Calculated properties

[r2SCAN meta-GGA] TaMo2W3Al2 intermetallic (No. 5), biaxially strained by -0.5% in the (001) plane: density of states within about 0.2 eV of the Fermi level = 0.293 states/eV per atom, energy relative to the unstrained cell = 1.490 meV/atom, mean in-plane stress, positive in tension = -2.809 GPa
[r2SCAN meta-GGA] MnPd2Li intermetallic (No. 225), in the unit cell of MnPd2Ga: density of states within about 0.2 eV of the Fermi level = 0.224 states/eV per atom, mean Fermi velocity = 9.202 10⁵ m/s, spin polarisation near the Fermi level = -5.09 %, largest spin moment on one atom = 4.083 μB
[DFT-LDA] titanium aluminum nitride (Ti7AlN2) (No. 225): density of states within about 0.2 eV of the Fermi level = 0.969 states/eV per atom, shear modulus (Hill average) = 88.73 GPa, Young's modulus (Hill average) = 229.5 GPa, elastic constant C11 = 306.2 GPa, elastic constant C12 = 124.8 GPa, elastic constant C44 = 87.45 GPa
[WC] In3Pt2Ga4 intermetallic (No. 12), in the unit cell of Mg3Pt2Ga4: density of states within about 0.2 eV of the Fermi level = 0.416 states/eV per atom
[r2SCAN meta-GGA] La2RhPt3Sn4 (P-4m2) (remark: doubtful): density of states within about 0.2 eV of the Fermi level = 0.571 states/eV per atom
[r2SCAN+rVV10] GaB3N2Sb2 (No. 6): density of states within about 0.2 eV of the Fermi level = 0.239 states/eV per atom
[DFT (PBEsol)] LaZnGa3 intermetallic (No. 119), +1.8% [100]/[001] shear strain: density of states within about 0.2 eV of the Fermi level = 0.271 states/eV per atom, energy relative to the unstrained cell = -0.038 meV/atom, shear stress = 0.291 GPa
[r2SCAN meta-GGA] sodium hafnium chloride (NaHf2Cl6) (No. 162): density of states within about 0.2 eV of the Fermi level = 0.851 states/eV per atom
[DFT-LDA] copper molybdenum fluoride (CuMoF6) (No. 148): density of states within about 0.2 eV of the Fermi level = 0.773 states/eV per atom, spin polarisation near the Fermi level = 99.92 %, largest spin moment on one atom = 0.918 μB
[r2SCAN meta-GGA] lanthanum iridium germanide (La4Ir3Ge) (No. 25), at 4.5 gigapascals: density of states within about 0.2 eV of the Fermi level = 0.511 states/eV per atom
[r2SCAN+SOC] CrCo3 intermetallic (No. 194): density of states within about 0.2 eV of the Fermi level = 1.164 states/eV per atom
[revTPSS] titanium antimonide (Ti3Sb) (No. 223), biaxially strained by -0.8% in the (001) plane: density of states within about 0.2 eV of the Fermi level = 1.648 states/eV per atom
[r2SCAN meta-GGA] A15 V3Sn, biaxially strained by -1% in the (111) plane (remark: doubtful: the average over energy may be far from the value at the Fermi level itself, and can even change the other way): density of states within about 0.2 eV of the Fermi level = 1.397 states/eV per atom
[r2SCAN+rVV10] rammelsbergite (NiAs2) (Pnnm), +2.25% biaxial strain in the (001) plane: density of states within about 0.2 eV of the Fermi level = 0.389 states/eV per atom, energy relative to the unstrained cell = 9.749 meV/atom, mean in-plane stress, positive in tension = 4.389 GPa
[BEEF-vdW] orthorhombic Ti3Sn, +3.38% [100]/[010] shear strain: density of states within about 0.2 eV of the Fermi level = 1.040 states/eV per atom
[r2SCAN meta-GGA] ordered W0.5Mo0.5N (No. 187), in the unit cell of NbMoN2: density of states within about 0.2 eV of the Fermi level = 0.536 states/eV per atom, mean Fermi velocity = 6.054 10⁵ m/s, shear modulus (Hill average) = 145.1 GPa, Young's modulus (Hill average) = 379.6 GPa, elastic constant C44 = 91.19 GPa, Poisson's ratio (Hill average) = 0.308
[r2SCAN meta-GGA] Ag2Co5Cu intermetallic (No. 65): density of states within about 0.2 eV of the Fermi level = 0.581 states/eV per atom, spin polarisation near the Fermi level = -55.31 %, largest spin moment on one atom = 2.004 μB, orbital moment of the most magnetic element = 0.087 μB
[rVV10] Nb2CSe2 (No. 164): density of states within about 0.2 eV of the Fermi level = 0.225 states/eV per atom
[DFT-LDA] HfRu4Zn2Ge (P4/mmm): density of states within about 0.2 eV of the Fermi level = 0.990 states/eV per atom
[DFT-LDA] rock-salt HgS: density of states within about 0.2 eV of the Fermi level = 0.460 states/eV per atom, mean Fermi velocity = 6.212 10⁵ m/s
[DFT (PBEsol)] IrPtNi2Al4 (I4mm): density of states within about 0.2 eV of the Fermi level = 0.453 states/eV per atom, shear modulus (Hill average) = 61.36 GPa, Young's modulus (Hill average) = 166.6 GPa, elastic constant C11 = 305.1 GPa, elastic constant C12 = 100.2 GPa, elastic constant C13 = 179.8 GPa
[HSE06 hybrid DFT] C40 TaSi2 (No. 181), uniaxially strained by -1% along [11-20]: density of states within about 0.2 eV of the Fermi level = 0.255 states/eV per atom
[rev-vdW-DF2] Sn2S3Te (P3m1): density of states within about 0.2 eV of the Fermi level = 0.261 states/eV per atom
[DFT-LDA] Co3CuAl2 intermetallic (No. 156), at 4.5 gigapascals: density of states within about 0.2 eV of the Fermi level = 0.966 states/eV per atom, spin polarisation near the Fermi level = -17.41 %, largest spin moment on one atom = 1.050 μB